| formula | system | method | remark | result |
|---|---|---|---|---|
| Al(CH₃)₂(a) + RuF₅(a) → Al(CH₃)₂F(a) + RuF₄(a) on a Ru(0001) surface | - | r²SCAN+rVV10//rev-vdW-DF2 | the same calculation in rev-vdW-DF2 missed its lab check; only an estimate, as no saddle converged; a reactant or product has no intact minimum; the top lies below the separated reactants or products | activation barrier from the separately adsorbed reactants -0.26 eV |
| the gas-phase dissociative electron attachment e⁻ + TiCl(NMe2) → Ti(NMe2)⁻ + Cl | - | CCSD(T)//ωB97X-D3(BJ) | not checked against measurements | thermochemical threshold energy at 0 K 4.37 eV |
| SiCl₂F₂/PtSi(011), Si-terminated, axes b < a < c | - | r²SCAN+rVV10//rev-vdW-DF2 | the same calculation in rev-vdW-DF2 missed its lab check | adsorption energy (negative if bound) -0.38 eV; formation energy (against HF(g), SiH4(g), HCl(g) and H2(g)) -4.80 eV |
| MoSi₂ | step running along the [001] direction on the (110) facet, C11b structure, unreconstructed, one layer high, from the vicinal (210) surface with terraces 6.8 Å wide | LDA on rescaled PBEsol geometries | the same calculation in r2SCAN+rVV10 missed its lab check | step formation energy per period 1371 meV; step formation energy per length 176.0 meV/Å |
| gas-phase dissociation WF5(OtBu) → WF5 + OtBu | - | B2GP-PLYP-D3(BJ)//ωB97X-D3(BJ) | not checked against measurements | bond dissociation energy at 0 K 4.37 eV |
| a-SiCN:H (39 at.% H, Si₃₆N₂₂C₂₈H₅₄) | reaction Si-C + HF → Si-F + H-C of one molecule with one Si-C bond, at one 1.92 Å bond picked for a low transition state, with the attacked Si bonded to 2 N and 2 C, and the leaving C to 1 H and 3 Si at angles of 93°, 102° and 146° to the bond | PBE0-D3(BJ) on r²SCAN+rVV10 geometries | not checked against measurements; the glass is a bond-switching model | energy of the molecule beside the bond before it reacts (relative to the free gas and the empty glass) -0.31 eV |
| β-Si₃N₄(0001) with NH₂ and NH coverages of 6.0 and 6.0 nm⁻² | band of the antisymmetric deformation of CH3 bonded to O (6 modes per cell) at the reacting site after the step N-H* + Hf(OMe)4 → N-Hf(OMe)3* + MeOH, 1.5 nm² cell | r²SCAN+rVV10 | such values missed their lab check in r2SCAN+rVV10; the product may have lower forms | harmonic wavenumber of the band's lowest mode 1474 cm-1; harmonic wavenumber of the band's highest mode 1495 cm-1 |
| gaseous ScCl2(NEtMe) | name: dichloro(ethylmethylamido)scandium | B2GP-PLYP-D3(BJ)//ωB97X-D3(BJ) | not checked against measurements | vertical ionization energy 8.81 eV; adiabatic ionization energy (the cation is rearranged) 7.94 eV; vertical electron affinity 0.79 eV; adiabatic electron affinity 1.02 eV; anion vertical detachment energy 1.23 eV |
| single Cu atom on a pristine 2D GaS sheet, one monolayer thick and freestanding | - | rev-vdW-DF2 on r²SCAN+rVV10 geometries | not checked against measurements; may not be converged | barrier to pass through the sheet from where it lands 0.61 eV; barrier to pass through the sheet from its deepest site 0.77 eV |
| gas-phase dissociation Mo(cod)(CO) → Mo(CO) + cod | cod: 1,5-cyclooctadiene | B2GP-PLYP-D3(BJ)//ωB97X-D3(BJ) | not checked against measurements | bond dissociation energy at 0 K 3.40 eV |
| pyrrole adsorbed on 4H-SiC(0001), with one OH on each top Si atom | coverage 1.02 per nm², intact | rev-vdW-DF2//r²SCAN+rVV10 | not checked against measurements; an idealized termination | adsorption energy (negative if bound) -0.38 eV |
| amorphous form of InGaZnO₄ | Ga atom (bonded to 4 O; 3.55 Å from the defect) at an O vacancy holding one H (charge +1; as H on metal; the missing O was bonded to 2 In, 1 Ga and 1 Zn; nearest metals Ga at 1.7 Å, In at 2.4 Å, Zn at 2.6 Å, In at 2.8 Å and Zn at 3.2 Å) | LAK on r²SCAN geometries | such values missed their lab check; a learned potential made the glass | quadrupole coupling C_Q of ⁷¹Ga 12.6 MHz |